PBEsol on HSE06 geometries gives interstitial H next to interstitial N in monoclinic HfO2 [P21/c] (charge +1, spin 1/2, about C1 symmetry, nucleus: Hf with 7 O at 2.05 to 2.33 Å and 1 N at 2.18 Å, 2.18 Å from the atom with the most spin) (remark: this charge is never the stable one; the isotropic part lacks core polarization) an isotropic component of the ¹⁷⁷Hf hyperfine tensor of -10.4 MHz and an axial part (A∥ − A_iso)/2 of the ¹⁷⁷Hf hyperfine tensor of 0.38 MHz.